Task: estimate the r2SCAN meta-GGA result for zinc oxide (ZnO) (P6_3mc) (wurtzite, [2-1-10] tension under constant 2 GPa hydrostatic tensile stress, other stress components relaxed, stress and strain relative to the hydrostatic state).
Answer: true tensile stress (at 15% tensile strain) 15.7 GPa, true tensile stress (at 17.5% tensile strain) 17.0 GPa, true tensile stress (at 18.2% tensile strain) 17.3 GPa and true tensile stress (at 20% tensile strain) 16.6 GPa

Q: What does RPBE give for an ordered alloy formed by replacing 1 out of every 16 W atoms with Pt in W (Im-3m) (uncharged W15Pt ordered cell, symmetry Pm-3m, pulled along [100] under uniaxial stress)?
A: The true tensile stress (at 1% tensile strain) is 3.04 GPa, the true tensile stress (at 2.5% tensile strain) is 7.15 GPa, the true tensile stress (at 5% tensile strain) is 12.7 GPa, the true tensile stress (at 7.5% tensile strain) is 16.6 GPa, the true tensile stress (at 10% tensile strain) is 18.5 GPa and the true tensile stress (at 12.5% tensile strain) is 19.1 GPa.

Task: estimate the r2SCAN meta-GGA result for an ordered alloy formed by replacing 1 out of every 16 Cu atoms with Y in Cu (Fm-3m) (Cu15Y (neutral, Im-3m), loaded in tension along [110] with the transverse and shear stresses relaxed).
Answer: true tensile stress (at 6.2% tensile strain) 2.87 GPa, true tensile stress (at 6.9% tensile strain) 2.80 GPa and true tensile stress (at 7.5% tensile strain) 2.68 GPa

Task: estimate the RPBE result for AlP (F-43m) (in tension along [110], other stresses relaxed).
Answer: true tensile stress (at 15% tensile strain) 13.3 GPa, true tensile stress (at 17.5% tensile strain) 14.5 GPa, true tensile stress (at 20% tensile strain) 15.5 GPa, true tensile stress (at 22.5% tensile strain) 16.2 GPa, true tensile stress (at 25% tensile strain) 16.5 GPa and true tensile stress (at 27.5% tensile strain) 16.5 GPa

Q: What does DFT (PBEsol) give for cadmium telluride (CdTe) (F-43m) (tensile loading in the [210] direction, uniaxial stress state)?
A: The true tensile stress (at 15% tensile strain) is 4.70 GPa, the true tensile stress (at 17.5% tensile strain) is 5.19 GPa, the true tensile stress (at 20% tensile strain) is 5.45 GPa, the true tensile stress (at 22.5% tensile strain) is 5.56 GPa and the true tensile stress (at 25% tensile strain) is 5.35 GPa.

Task: estimate the DFT (PBEsol) result for Ni2Al3 intermetallic (P-3m1) (D513, tensile strain along [2-1-10], remaining stresses relaxed).
Answer: true tensile stress (at 15% tensile strain) 23.2 GPa

Task: estimate the DFT (PBEsol) result for iridium silicide (IrSi) (Pnma) (structure type MnP, lattice parameters b < a < c, [100] tensile test under uniaxial stress conditions) (remark: past the peak, where the crystal may have given way).
Answer: true tensile stress (at 5% tensile strain) 11.6 GPa

Task: estimate the RPBE result for NbSi2 (P6222) (C40 structure, in tension along [0001], other stresses relaxed) (remark: past the first instability in r2SCAN).
Answer: true tensile stress (at 17.5% tensile strain) 33.1 GPa, true tensile stress (at 20% tensile strain) 33.3 GPa and true tensile stress (at 22.5% tensile strain) 32.3 GPa